Simulation summary

[PBEsol] indium aluminum antimonide (In2AlSb3) (space group P1, triclinic), Zn_Al, site fraction 1/6: a-axis length = 4.312 Å, b-axis lattice constant = 4.307 Å, c-axis length = 8.481 Å, average bond length at the dopant site (5 nearest neighbors) = 2.861 Å, lattice volume change on a per-atom basis = -0.335 %
[PBEsol] ordered Cd0.2Zn0.8O (space group I-4, tetragonal): atomic volume = 12.5 Å³ per atom
[LDA] SnGeTe3 (space group P-31m), sheet, 3 layers: near-Fermi-level density of states (DOS, window half-width ≈ 0.2 eV) = 0.387 states/eV per atom
[r2SCAN+D3(BJ)] CrS5SeTa2 (space group Cm, monoclinic), Bi_Se, site fraction 1/4: a-axis length = 5.713 Å, b-axis lattice constant = 9.820 Å, c-axis length = 6.514 Å, lattice volume change on a per-atom basis = 0.719 %